Simulation summary

When orthorhombic Cd3MnTe4 [Pmm2, No. 25] is calculated with r2SCAN+rVV10, the modulus of elasticity in shear is 13 GPa and the E-modulus is 36 GPa.

When orthorhombic Ca5Ga2As6 [Pbam, No. 55] is calculated with Boltzmann equation in r2SCAN+rVV10, the fraction of the phonon thermal conductivity carried by interband tunneling at 300 K (r2SCAN BTE) is 10.08 %, the κL,max/κL,min at 300 K (r2SCAN, BTE) is 1.91, the lowest directional κL at 300 K (r2SCAN, phonon BTE) is 2.15 W/m·K, the r2SCAN Boltzmann-equation mean phonon linewidth relative to frequency at 300 K is 1.43 % and the r²SCAN+rVV10 κl,avg at T = 300 K is 2.85 W/m·K.

When the (100) surface of InSI [P21/c] is calculated with r2SCAN, the surface energy is 0.03 J/m^2.

When the (10-1) surface of BeSnAsP [Cc] is calculated with r2SCAN, the surface energy is 0.95 J/m^2.

We ran r2SCAN on EuGdAlO4 [I4mm] and found that its enthalpy of formation is -3.42 eV/atom.

When orthorhombic Ga2AlN3 [Cmc21, No. 36] is calculated with r2SCAN, the bulk modulus B0 is 202 GPa.

We ran Boltzmann equation in r2SCAN+U on monoclinic AgAsO4 [C2/c, No. 15] and found that its off-diagonal share of the phonon thermal conductivity at 300 K in an r2SCAN+U BTE calculation is 2.90 %, its ratio of maximum to minimum directional lattice thermal conductivity at 300 K from the Boltzmann transport equation with r2SCAN+U is 3.11, its κ_lat along the lowest-conductivity axis (T = 300 K, BTE, r²SCAN+U) is 4.40 W/m·K, its mean relative phonon linewidth at 300 K (r2SCAN+U) is 1.4 % and its mean phonon thermal conductivity κph at 300 K calculated using r2SCAN with a Hubbard U correction is 9.27 W/m·K.

When cubic Mg3InN [Pm-3m, No. 221] is calculated with phonons alone in r2SCAN, at 300 K, the conduction-electron mean free path at 300 K calculated with r2SCAN plus any correction for spin-orbit interaction is 15.1 nm and the intrinsic (phonon-limited) resistivity ρ at 300 K is 11.94 uOhm cm.

When monoclinic NiMnIn2O6 [P21/c, No. 14] (gap: G0W0, wavelength: 248, period: 100, width: 30, height: 150) is calculated with Meep, on r2SCAN+U with the gap of VASP's G0W0@r2SCAN, the wire grid polariser extinction ratio (ER) at 248 nm is 23.5 dB and the TM transmittance of the wire grid at 248 nm is 49 %.

When Heusler Fe2TiSn [Fm-3m] is calculated with r2SCAN, the total magnetic moment per atom is 0.00 μB/atom.

We ran r2SCAN, with independent particles on Bi5Fe2O12 [C2/m] and found that its extinction coefficient k of the film at 365 nm is 0.73 and its Re(ñ) of the film at 365 nm is 2.46.

When SrZrO3 [Pnma] is calculated with PBE0, the ε(0) is 35.3. As measured, it has a static permittivity of 30 (ceramic, at 7 GHz).